Computed values

Ga₄SeS₃ in P3m1, -0.8% biaxial strain parallel to (0001)
functional: PBE+D3(BJ)
remark: doubtful
mean electron effective mass: 0.56 m_e

ScNbO₄ in P2₁
functional: r²SCAN
remark: doubtful
mean electron effective mass: 2.69 m_e

Li₃SrGaTe₄ in P4̄3m
functional: PBEsol
mean electron effective mass: 0.27 m_e

SrBiO₂I in Cmcm, uniaxial strain ∥ [100]: -1.5%, transverse dimensions constant
functional: r²SCAN
mean electron effective mass: 0.55 m_e

Pb2BiNbO6 in Pmm2
functional: vdW-DF-cx
mean electron effective mass: 0.53 m_e

GaAlAsSb in P3m1, +2% biaxial strain parallel to (0001)
functional: SCAN
mean electron effective mass: 0.18 m_e

Mg₂TiSiO₆ in R3
functional: PBEsol
mean electron effective mass: 2.02 m_e

InGaO₃ in R3c, -3% biaxial strain parallel to (0001)
functional: AM05
mean electron effective mass: 0.19 m_e

Ti₃SiO₈ in P2/m
functional: GFN1-xTB (tight binding)
mean electron effective mass: 1.60 m_e

Bi₄Ti₃O₁₂ in C2/m
functional: LDA
mean electron effective mass: 0.43 m_e

Cu₄InGa₃O₈ in C2/m
functional: revPBE
mean electron effective mass: 0.47 m_e

ScInBN₃ in P3̄m1
functional: PBE
mean electron effective mass: 0.30 m_e